Calculated properties

| crystal | symmetry | theory | net magnetic moment [μB per atom] |
|---|---|---|---|
| Al2Si2O7 | C2/m | r2SCAN meta-GGA | 0.00 |
| La4NiMn3O12 | R-3, no. 148 | r2SCANh | 0.65 |
| La2TiO5 | Cmc21 | r2SCAN meta-GGA | 0.00 |
| Sn3As8 | I213 | r2SCAN meta-GGA | 0.00 |